Simulation summary

With r2SCAN, we obtain for Cs₃AgF₅ (No. 127) a 5p-projected electron count per Cs site in the occupied bands of 5.9, a Cs 5p-band center vs. VBM (occupied states) of -6.26 eV, a 4d-projected electron count per Ag site in the occupied bands of 9.3, an Ag 4d-band center vs. VBM (occupied states) of -3.19 eV, a 2p-projected electron count per F site in the occupied bands of 5.7 and a F 2p-band center vs. VBM (occupied states) of -2.36 eV.
With r2SCAN+rVV10, we obtain for Ba₅SrAs₄ (No. 71) a 5p-projected electron count per Ba site in the occupied bands of 6.0, an EF-referenced center of mass of the occupied Ba 5p partial DOS of -13.88 eV, a 4s-projected electron count per As site in the occupied bands of 1.8, an EF-referenced center of mass of the occupied As 4s partial DOS of -9.41 eV, a 4p-projected electron count per As site in the occupied bands of 5.0 and an EF-referenced center of mass of the occupied As 4p partial DOS of -1.46 eV.
Calculations on La₇BiS₅ (No. 63) with r2SCAN+rVV10 yield a 5d-projected electron count per La site in the occupied bands of 2.1, an EF-referenced center of mass of the occupied La 5d partial DOS of -2.74 eV, a 4f-projected electron count per La site in the occupied bands of 0.2, an EF-referenced center of mass of the occupied La 4f partial DOS of -2.27 eV, a 6s-projected electron count per Bi site in the occupied bands of 1.6 and an EF-referenced center of mass of the occupied Bi 6s partial DOS of -10.92 eV.
With r2SCAN+rVV10, we obtain for TlScSe₄ (No. 125) a 6s-projected electron count per Tl site in the occupied bands of 1.9, a Tl 6s-band center vs. VBM (occupied states) of -5.33 eV, a 6p-projected electron count per Tl site in the occupied bands of 0.9, a 3d-projected electron count per Sc site in the occupied bands of 1.7, a Sc 3d-band center vs. VBM (occupied states) of -3.08 eV and a 4p-projected electron count per Se site in the occupied bands of 4.4.